{"formula": "Ba2InSbO6", "sg": "P4/mmm, No. 123", "xc": "PBEsol", "lowest zone-center optical phonon frequency (negative if imaginary) [1/cm]": 83.81}